Relaxed structures from a DFT study of HBr adsorbed on fluorinated bixbyite In2O3(111), with 10.1 F per nm²

They can include metastable forms and reference structures, such as a clean host or a free molecule. Learned potentials proposed many of the starting structures, and made any amorphous part.

A slab (F18In48O63), relaxed in r2SCAN+rVV10 with the first 40 atoms held:
129
Lattice="14.3236 0 0 -7.1618 12.4046 0 0 0 26" pbc="T T F"
O -0.072 6.263 5
O 1.769 9.211 5
O -1.705 9.331 5
O 3.417 6.011 5.369
O -3.668 6.436 5.37
O 0.243 12.359 5.369
O 10.505 0.03 5.508
O 8.788 2.981 5.468
O 1.933 3.287 5.507
O 5.347 3.3 5.468
O 7.343 6.12 5.468
O 9.039 9.083 5.508
In -0.003 8.268 5.784
In 6.966 1.944 5.857
In 9.152 5.06 5.857
In 5.36 5.396 5.857
In -1.804 5.543 5.966
In 3.259 8.071 5.965
In -1.462 11.191 5.966
In 10.611 2.016 6.104
In 3.6 2.203 6.105
In 1.517 5.307 6.093
In 7.268 8.181 6.105
In -3.327 8.433 6.094
In 1.802 11.065 6.093
In 0.326 2.225 6.333
In -5.4 11.005 6.333
In 5.066 11.575 6.333
O 1.904 0.682 6.372
O 12.775 1.308 6.37
O 6.798 10.41 6.373
O 5.116 0.781 6.595
O 11.085 4.04 6.595
O 5.277 7.579 6.595
O -0.346 4.232 6.854
O 3.665 9.989 6.854
O -3.326 10.585 6.854
O 1.596 7.308 7.069
O -1.633 7.364 7.07
O 0.03 10.133 7.069
O 7.271 2.194 7.92
O 5.41 5.043 7.918
O 8.803 5.134 7.921
O 10.536 1.816 8.238
O 3.427 2.372 8.216
O 7.463 8.183 8.227
O -3.933 8.268 8.34
O 1.903 4.926 8.377
O 1.997 11.631 8.354
O 0.312 1.999 8.511
O -5.611 11.15 8.487
O 5.321 11.68 8.466
In 5.378 1.261 8.75
In 12.578 1.351 8.788
In 10.512 4.019 8.764
In 5.584 7.098 8.758
In 6.87 10.204 8.83
In 2.062 0.842 8.864
In 7.144 4.051 8.91
In 0.013 4.193 8.987
In -3.576 10.278 8.968
In 3.56 10.32 8.97
In 3.768 4.294 9.124
In 8.921 6.938 9.11
In 1.764 7.008 9.122
In -2.079 7.394 9.125
In 8.717 1.136 9.2
In 0.266 10.518 9.151
O 5.207 9.041 9.541
O -3.228 12.316 9.488
O -1.932 3.413 9.554
O -0.296 6.337 9.6
O -1.586 9.467 9.561
O 6.856 0.125 9.689
O 3.81 6.48 9.744
O 1.869 9.049 9.705
O 10.757 5.915 9.799
O 5.449 3.093 9.873
O 7.043 5.896 9.876
O 8.923 3.268 9.991
O 12.808 0.952 10.9
O 1.858 0.863 10.998
O 7.183 10.463 10.968
O 3.765 10.82 11.016
O 0.188 4.076 11.146
O -3.874 10.126 11.079
O 3.334 4.214 11.238
O 8.732 7.486 11.195
O 9.056 0.835 11.293
F 1.687 6.491 11.323
O 0.249 10.56 11.394
O -2.063 7.484 11.525
In -1.55 2.971 11.681
F 5.852 7.345 11.702
In -1.563 9.483 11.737
In -3.586 12.21 11.674
In 0.149 0.045 11.84
In -0.385 6.197 11.787
In 5.349 9.514 11.751
F 7.015 3.647 11.867
In 7.359 5.87 11.912
In 3.772 6.383 11.921
In 2.041 9.63 11.932
In 4.937 3.04 11.95
In 10.495 6.468 11.959
In 10.953 0.211 12.093
O 5.24 1.027 12.054
In 9.139 2.953 12.104
In 8.778 9.391 12.116
In 7.201 0.171 12.224
F -2.209 4.971 12.327
O 3.63 8.41 12.419
F 0.238 8.196 12.529
O 11.068 2.265 12.604
In 1.708 3.789 12.577
O 9.129 5.043 12.603
F 5.421 5.173 12.771
F 0.134 2.075 12.928
F -2.353 10.931 12.956
F -5.437 11.425 12.998
F 5.622 11.644 12.966
F 6.981 9.085 13.182
F 3.17 2.507 13.272
F -4.22 8.162 13.298
F 2.661 11.242 13.272
F 7.915 1.886 13.41
F 0.258 5.126 13.476
F 2.829 5.379 13.513
F 0.028 11.559 13.918
